Q: What does DD-RSH-CAM give for the hydrogen interstitial in cubic Al3GaP4 (#215) (alloy with an ordered atomic arrangement) (remark: a lower state may be missing; this method missed its lab check)?
A: The trap level Et − Ev (+/-) is 1.46 eV and the trap depth Ec − Et (+/-) is 0.99 eV.

Task: estimate the r²SCAN molecular dynamics result for one impact of a neutral 25 eV Ar atom on amorphous SiO2 grafted with 4.1 Si-CH3 per nm² (normal incidence, impact parameter 1.54 Å to O (3.2 Å below the top) and 1.40 Å to another O (5.8 Å below the top), slab at 0 K, depths below the host's highest atom, negative above it) (remark: the total energy wasn't well conserved; one trajectory, not a mean; a learned potential made the glass).
Answer: potential energy gained by the system at time 36.7 fs 1.28 eV, potential energy gained by the system at time 42.9 fs 3.43 eV, potential energy gained by the system at time 72.2 fs 14.65 eV, potential energy gained by the system at time 106.7 fs 13.19 eV, potential energy gained by the system at time 243.2 fs 6.93 eV and potential energy gained by the system at time 340.7 fs 5.19 eV

Task: estimate the r²SCAN+rVV10 result for a free-standing rutile (P42/mnm) TiO2(110) slab with 6 cation layers ((2×1) surface supercell, unpassivated, 2 Dy_Ti + 1 V_O per 38 Å², dopants in the top cation layer) (remark: this method missed its lab check; includes a lasting rearrangement of the host).
Answer: E(Dy at site) − E(Dy at mid-film), negative if favorable -0.502 eV per Dy

Task: estimate the DFT-r2SCAN result for an added sulfur atom in amorphous Ta2N (mean over sampled cells, zero-point vibrations neglected) (remark: not checked against measurements; an unconverged hop may be higher; for H in metallic glasses such barriers are mostly above the measured ones; a learned potential made the glass).
Answer: per-atom activation energy of the permeation coefficient with spin-triplet S2 gas as the reference 1.05 eV

Task: estimate the LAK on r²SCAN geometries result for a Ga atom (neighbours O at 1.79, 1.81, 1.85 and 1.86 Å; nearest metal Ga at 3.16 Å; 2.74 Å from the defect) at an O vacancy holding one H (charge 0; as H on metal; the missing O was bonded to 3 Ga; nearest metals Ga at 1.6 Å, Ga at 2.2 Å, Ga at 2.6 Å, Ga at 2.8 Å and Ga at 3.1 Å) in amorphous oxide of In and Ga in the atomic ratio 1:2 (remark: not checked against measurements; a learned potential made the glass; the isotropic part lacks core polarization; this form is never the stable one in HSE06).
Answer: isotropic ⁶⁹Ga hyperfine interaction A_iso -25.4 MHz, ⁶⁹Ga hyperfine tensor principal component with the smallest absolute value -24.7 MHz, ⁶⁹Ga hyperfine principal value (intermediate in magnitude) -25.2 MHz and largest-magnitude principal component of the gallium-69 hyperfine interaction -26.5 MHz

Task: estimate the LAK on r²SCAN geometries result for a Zn atom (bonded to 4 O; 3.86 Å from the defect) at an O vacancy holding one H (charge -1; as H on metal; the missing O was bonded to 2 Ga and 1 Zn; nearest metals Ga at 1.5 Å, Ga at 1.6 Å, Zn at 2.0 Å, Ga at 3.5 Å and Zn at 3.5 Å) in amorphous phase of In-Ga-Zn-O with 1:3:2 cation stoichiometry (remark: such values missed their lab check; a learned potential made the glass; metals trap two of the electrons, and in HSE06 such forms are almost never as stable as charge +1).
Answer: nuclear quadrupole coupling constant C_Q of ⁶⁷Zn 23.0 MHz

Q: What does B3LYP-D4/C-PCM give for the first intermediate in the aqueous cleavage of the Ge-O bond of Ge(OH)3-OSiH3 (a cluster model of SiGe's oxide) by H3PO4 (1 further explicit water, etchant at 1 mol/L, associative path; at this point: adduct)?
A: The Ge–O(leaving group) distance is 1.830 angstrom.

Q: What does DFT-r2SCAN give for Ge on W's site in W2C (P-31m) (remark: not checked against measurements)?
A: The solution energy of Ge relative to bulk Ge and bulk W is 3.05 eV.